Computed values

orthorhombic Ag3Sn by PBE => density of states within about 0.2 eV of the Fermi level 0.294 states/eV per atom